Simulation summary

compound; symmetry; case; method; remark; result
bare zinc-blende ZnS(110); -; -; HSE06//r²SCAN+rVV10; a thin slab's edges, which may be those of its other face; "valence band maximum relative to the vacuum level -6.73 eV; conduction band minimum relative to the vacuum level -3.11 eV"
gas-phase reaction Al(Me-amd)I2 → AlI2 + Me-amd; -; Me-amd: N,N'-dimethylacetamidinate; r²SCAN-D4//PBE0-D3(BJ); not checked against measurements; reaction enthalpy at 298 K 468.9 kJ/mol
a-InGaO (In:Ga = 1:1); -; "O atom (bonded to 3 In; 3.97 Å from the defect) at interstitial H (charge +1; as a hydroxyl; nearest metals In at 2.7 Å, In at 2.7 Å, In at 2.7 Å, Ga at 3.0 Å and In at 3.3 Å)"; DFT-r2SCAN; "not checked against measurements; a learned potential made the glass; without the cell's charged background, about 0.2 eV higher per unit of positive charge; with the core hole its sign may differ"; "initial-state O 1s binding-energy shift (relative to its element's mean in the defect-free film) -0.43 eV; initial-state O 1s binding-energy shift (relative to the same atom without the defect) -0.18 eV"
bare Cu(111) slab; -; "reaction HfCl4 → HfCl3* + Cl* at a full inhibitor layer of hexafluoroacetylacetone (enol) (bound by Hhfac → C5HO2F6* + ½ H2; 2.7 per nm²), less one molecule per cell,, 1.48 nm² cell"; rev-vdW-DF2//r²SCAN+rVV10; "not checked against measurements; the inhibitors move aside, over an unknown barrier"; "transition-state energy (relative to the separated reactants) -0.43 eV; activation barrier (from the adsorbed state) 0.23 eV; shift of the transition-state energy by the inhibitor (inhibited less uninhibited surface, each at its best site) 0.21 eV; reaction energy (from the separated reactants to the adsorbed products) -0.52 eV"
diamond cubic Si; Fd-3m; interstitial Hf, charge +1, spin 3/2, about Td symmetry, nucleus: Hf with 10 Si at 2.51 to 2.80 Å, part of the defect and with the most spin; DFT-HSE06; "hardly checked against measurements for such a metal; the orbital term is left out, and may be large; the isotropic part lacks core polarization"; "principal ¹⁷⁷Hf hyperfine value (smallest in size) -4.80 MHz; principal ¹⁷⁷Hf hyperfine value (middle in size) -4.80 MHz; principal ¹⁷⁷Hf hyperfine value (largest in size) -4.80 MHz"
GaN (wurtzite), In content 16.7% of cation sites; -; (0001) film at +2% biaxial strain, one quasi-random Ga40In8N48 cell, single domain; DFT (LDA); not checked against measurements; "elastic constant C11 303 GPa; elastic constant C12 105 GPa; elastic constant C13 93 GPa; elastic constant C33 329 GPa; elastic constant C44 89 GPa"
missing O atom near the interface of amorphous HfO2 with amorphous InGa3Zn2O8; -; 3.0 Å into the amorphous HfO2 from interface 2, at a site bonded to 3 Hf; DFT-r2SCAN; "one site in one model; one charge is only metastable; not converged with the cell's size; a lower structure may be missing; the same calculation in HSE06 missed its lab check"; transition level above valence band of amorphous InGa3Zn2O8 (+2/+1) 3.05 eV
isolated neutral Cr–Nb diatomic system; -; lowest electronic state found, relative to the separate atoms; scalar-relativistic MP2; "not checked against measurements; less sure, as one determinant describes the pair poorly"; interaction energy (1.8 Å apart) -1.019 eV
Si2ON2; Cmc21; S on O's site, with the pure elements as reservoirs; DFT-HSE06; not checked against measurements; "formation energy with Fermi level in mid gap 4.11 eV; most stable charge with Fermi level in mid gap 0.00 e; formation energy with Fermi level at valence band top (charge +1) 3.85 eV; formation energy with Fermi level at valence band top (charge 0) 4.11 eV; formation energy with Fermi level at valence band top (charge -2) 15.98 eV"
gas-phase reaction CH3CH2OH → CH2OH + CH3; -; -; a collision-limit estimate on PBE0-D3(BJ) with Lindemann falloff; not checked against measurements; log10 of an upper bound on the rate constant in s⁻¹ (300 °C, in 100 Pa of N2) -13.9
reaction C2H4* → 2 CH2* on Si-terminated MnP-type RhSi(011) (axes b < a < c); -; -; harmonic transition-state theory on rev-vdW-DF2; this method missed its lab check on barriers; "log10 of the forward rate constant in s⁻¹ (200 °C) -4.1; log10 of the forward rate constant in s⁻¹ (300 °C) -1.1; log10 of the forward rate constant in s⁻¹ (400 °C) 1.1; log10 of the backward rate constant in s⁻¹ (300 °C, per site at unit coverages) 2.8; log10 of the reaction probability per collision from the gas (300 °C) -9.5"
rock salt GaN with Zr on 6.25% of the cation sites and compensating vacancies on 2.08% of the cation sites; -; stress-free, one quasi-random Ga44Zr3N48 cell; r²SCAN+rVV10; -; "effective coordination number of Ga 5.9; mean bond length of Ga 2.109 Å; effective coordination number of Zr 5.8; mean bond length of Zr 2.179 Å; effective coordination number of N 5.8; mean bond length of N 2.113 Å"
OH⁻-induced Ge–Ge cleavage of GeH2F-GeH3 in water (cluster model for Ge); -; 3 further explicit waters, etchant at 1 mol/L, associative path; ωB97M-V/C-PCM//B3LYP-D4; "this method missed its lab check; the change with temperature is unreliable; ωB97M-V's barriers for Ge and SiGe are far above those from measured etch rates"; log10 of the Eyring rate per bond in s⁻¹ (80 °C, 1 mol/L of etchant) 1.5
the gas-phase reaction P(iBu)3 → P(iBu)2 + iBu; -; -; a collision-limit estimate on r²SCAN-D4//PBE0-D3(BJ); not checked against measurements; "log10 of an upper bound on the high-pressure rate constant in s⁻¹ (200 °C) -8.1; log10 of an upper bound on the high-pressure rate constant in s⁻¹ (300 °C) -2.9; log10 of an upper bound on the high-pressure rate constant in s⁻¹ (400 °C) 0.8"
ZrO2(001) (monoclinic, hydroxylated, bridging OH at 7.5 nm⁻²); -; "surface O atom (bonded to 2 Zr, and to Hf of the adsorbate; 0.3 Å below the adsorbate-free surface's top heavy atom) beside the adsorbed product of the step O-H* + HfCl4 → O-HfCl3* + HCl, coverage 0.93 per nm²"; r²SCAN+rVV10; the product may have lower forms; "shortest bond length O-Zr 2.04 Å; longest bond length O-Zr 2.15 Å; bond length O-Hf (to the adsorbate) 2.11 Å"
Sn at the Σ11 (113)[1-10] symmetric tilt grain boundary in fcc Rh; -; substituting on the most open Rh site, one solute atom per 0.84 nm²; DFT-r2SCAN; this method missed its lab check; segregation energy from a substitutional site in bulk Rh (negative if bound) -0.29 eV
β-Si3N4; -; interstitial rhodium atom, net spin 0 μB at charge -1 and 1 μB at charge -2; DFT-r2SCAN; "one charge is never the lowest (negative U); from an extrapolated curve; such barriers missed their lab check, and real ones can be far lower"; Marcus capture barrier (electron capture at charge -1) 0.13 eV
gas-phase dissociative ionization e⁻ + AlH(NEt2) → Al(NEt2) + H⁺ + 2 e⁻; -; -; r²SCAN-D4//ωB97X-D3(BJ); not checked against measurements; thermochemical threshold energy at 0 K 15.60 eV
decomposition of surface-bound CH3CH2CH2CH2 to surface-bound CH3CH2CH2CH and hydrogen adatom on Ru(10-15); -; -; r²SCAN+rVV10//rev-vdW-DF2; the same calculation in rev-vdW-DF2 missed its lab check; activation barrier from the adsorbed reactant 0.48 eV
ZrAl3; I4/mmm, no. 139; titanium substituting for aluminum, the 4e Al site, D023 structure; DFT-r2SCAN; not checked against measurements; "formation energy relative to that of Ti's most stable site (extreme Al-rich limit, where a native defect costs no energy) 2.98 eV; formation energy relative to that of Ti's most stable site (extreme Zr-rich limit, where a native defect costs no energy) 0.00 eV; formation energy relative to that of Ti's most stable site (chemical potentials midway between their two extremes) 1.11 eV"
Si(OH)F-Si bond hydrolysis on model Si(100) (edge of a Si10 cage, H caps, water as reactant and solvent); -; 3 further explicit waters, in pure water, an alternative to the lowest path found, associative path; LC-ωPBE-D3(BJ)/SMD//B3LYP-D4; this method missed its lab check; Gibbs energy barrier at 25 °C (largest rise from the reactants or any minimum reached first) 88.9 kJ/mol
SiO2; P3121; α-quartz structure, in tension along [10-10], other stresses relaxed; RPBE; -; "true tensile stress (at 1% tensile strain) 0.90 GPa; true tensile stress (at 2.5% tensile strain) 2.46 GPa; true tensile stress (at 3.8% tensile strain) 4.09 GPa; true tensile stress (at 5% tensile strain) 5.81 GPa; true tensile stress (at 7.5% tensile strain) 9.51 GPa; true tensile stress (at 10% tensile strain) 13.3 GPa"
Rh2Si(101); Pnma, no. 62; outer planes as cut: Rh/Si/Si/Rh at depths of 0.0/0.2/1.3/1.5 Å, axes: 5.5 × 3.9 × 7.4 Å; RPBE//rev-vdW-DF2; not checked against measurements; work function 4.39 eV
Au; Fm-3m; free-standing 1.17 nm thick (110) film, 8 atomic layers, 300 K, current along [1-10]; PBEsol on rescaled r²SCAN geometries; not checked against measurements; "ballistic conductance per width (Fermi level shifted by -0.2 eV) 14.2 G₀/nm; ballistic conductance per width (Fermi level shifted by -0.1 eV) 14.2 G₀/nm; ballistic conductance per width (Fermi level shifted by +0.1 eV) 14.1 G₀/nm; ballistic conductance per width (Fermi level shifted by +0.2 eV) 14.7 G₀/nm"
the aqueous cleavage of the Si-H bond of Si(SiH3)(SnH3)(OH)-H (a cluster model of SiGeSn) by OH⁻; -; 3 further explicit waters, etchant at 1 mol/L, associative path; PBE0-D3(BJ)/SMD//B3LYP-D4; "this method missed its lab check; the change with temperature is unreliable"; log10 of the Eyring rate per bond in s⁻¹ (80 °C, 1 mol/L of etchant) 3.6
N_O defect in a-In-Ga-Zn-O with a cation ratio of In:Ga:Zn = 1:1:2; -; Fermi level at the conduction band minimum, against ½N2 and ½O2; HSE06 (relaxed in HSE06); "a learned potential made the glass; not checked against measurements, and a related check on crystals missed"; "standard deviation over sites of the formation energy (charge +1) 0.52 eV; standard deviation over sites of the formation energy (charge 0) 0.19 eV; standard deviation over sites of the formation energy (charge -1) 0.28 eV"
the gas-phase dissociative electron attachment e⁻ + IrMe3 → IrMe2 + CH3⁻; -; -; CCSD(T)//ωB97X-D3(BJ); not checked against measurements; thermochemical threshold energy at 0 K 2.65 eV
isolated neutral B–Tl diatomic system; -; lowest electronic state found, head-on collision, by centre-of-mass energy; scalar-relativistic PBE0; not checked against measurements; "distance of closest approach (at 300 eV) 0.648 Å; distance of closest approach (at 1000 eV) 0.4345 Å; distance of closest approach (at 3000 eV) 0.2836 Å"
bare Mo(110); -; "MoCl5 adsorbed on a full inhibitor layer of phenol (bound by phenol → C6H5O* + ½ H2; 2.6 per nm²), less one molecule per cell,, 1.54 nm² cell"; r²SCAN+rVV10; not checked against measurements; molecular adsorption energy (negative if bound) -6.32 eV
gaseous WSCl4; -; name: tetrachlorosulfidotungsten; ωB97X-D3(BJ); -; "Hirshfeld charge on the W atom 0.51 e; Hirshfeld charge on the S atom -0.02 e; Hirshfeld charge on each Cl atom -0.12 e"
neutral aqueous hydrolysis of GeCl(OH)2–OGeH3 (a cluster mimicking GeO2) at the Ge–O bond; -; 3 further explicit waters, in pure water, associative path; ωB97M-V/C-PCM//B3LYP-D4; "this method missed its lab check; in ωB97M-V/SMD it lies below a neighboring minimum, so is no barrier from that side"; "Gibbs energy of the second transition state relative to the separated reactants (H transfer, 25 °C) 17.0 kJ/mol; Gibbs energy of the third transition state relative to the separated reactants (H transfer, 25 °C) 5.7 kJ/mol"
L1₁-ordered CuPt; -; -; DFT-r2SCAN; not checked against measurements; "ballistic conductance per area (across the (0001) plane) 0.506 ×10¹⁵ S/m²; ballistic conductance per area (across the (10-10) plane) 1.00 ×10¹⁵ S/m²; ballistic conductance per area (across the (11-20) plane) 1.04 ×10¹⁵ S/m²; ballistic conductance per area (across the (10-11) plane) 1.01 ×10¹⁵ S/m²; ballistic conductance per area (mean over all planes) 0.907 ×10¹⁵ S/m²"